DFT results

(101)-oriented alpha-cristobalite SiO2 with a silanol number of 4.9 OH/nm2 (all single silanols), reaction Mg-O-H* + Zr(NMe2)4 → Mg-O-Zr(NMe2)3* + HNMe2 (next cycle's ligand exchange; following O-H* + MgCp2 → O-Mg(C5H5)* + CpH and then O-Mg(C5H5)* + H2O → O-Mg(OH)* + CpH; the grafted Mg is bonded to two O and one OH of the surface), lateral cell size 1.63 nm²
functional: r²SCAN+rVV10
remark: the starting surface has a lower form
final length of the Zr-O bond formed in the reaction: 1.90 Å